Computed values

Compound & Theory & Remark & Result \\
\hline
orthorhombic Ca2SiO4(010)/rhombohedral RbYS2(10-14) & r2SCAN+rVV10 & - & work per unit area to separate the interface into two free surfaces 0.891 J/m^2; closest atomic contact across the interface 2.18 Å; interface dipole Δ -0.637 eV \\
hexagonal Re(10-10)/cubic BaS(100) & r2SCAN+rVV10 & this method failed a lab check: work of separation & work per unit area to separate the interface into two free surfaces 1.74 J/m^2 \\
Fm-3m Ac(111) on P41212 Ti5Si4(100) & r2SCAN+rVV10 & - & work per unit area to separate the interface into two free surfaces 2.58 J/m^2; closest atomic contact across the interface 2.72 Å; contact potential difference Φ(Ac) − Φ(Ti5Si4) -0.589 eV \\
rhombohedral Ba2NF(10-14)/cubic BaSnO3(100) & r2SCAN+rVV10 & - & work per unit area to separate the interface into two free surfaces 3.03 J/m^2; closest atomic contact across the interface 2.08 Å; interface dipole Δ -1.58 eV \\
tetragonal CuGaSe2(110)/cubic SrTiO3(110) & r2SCAN+rVV10 & - & work per unit area to separate the interface into two free surfaces 1.04 J/m^2; closest atomic contact across the interface 1.89 Å; interface dipole Δ 1.11 eV \\
α-Ga(001)/antifluorite Rh2P(111) & r2SCAN+rVV10 & - & work per unit area to separate the interface into two free surfaces 2.41 J/m^2; closest atomic contact across the interface 2.48 Å; contact potential difference Φ(Ga) − Φ(Rh2P) -0.448 eV \\
cubic SrN2O6(110)/cubic AlP(110), fit 2 & r2SCAN+rVV10 & - & work per unit area to separate the interface into two free surfaces 0.581 J/m^2; closest atomic contact across the interface 1.93 Å; interface dipole Δ -1.43 eV \\
cubic SrO(100)/rhombohedral KPrO2(0001), fit 2 & r2SCAN+rVV10 & - & work per unit area to separate the interface into two free surfaces 0.264 J/m^2; closest atomic contact across the interface 2.75 Å; interface dipole Δ 0.675 eV \\